crystal & theory & remark & log10 of the pseudo-first-order rate constant in s⁻¹ at 100 Pa of co-reactant and 200 °C & log10 of the pseudo-first-order rate constant in s⁻¹ at 100 Pa of co-reactant and 300 °C & log10 of the pseudo-first-order rate constant in s⁻¹ at 100 Pa of co-reactant and 400 °C \\
\hline
gas-phase reaction La(OMe)3 + NH3 → La(NH2)(OMe)2 + MeOH & transition-state theory on ωB97M(2)//ωB97M-V & not checked against measurements; the saddle lies below the separated products; the reactants first form a complex; the barrier from the reactants' complex may be much higher & -1.7 & 0.0 & 1.2 \\
the gas-phase reaction TaMe5 + H2S → TaMe4(SH) + CH4 & transition-state theory on ωB97M(2)//PBE0-D3(BJ) & not checked against measurements; the barrier from the reactants' complex may be much higher & -1.5 & -1.0 & -0.6 \\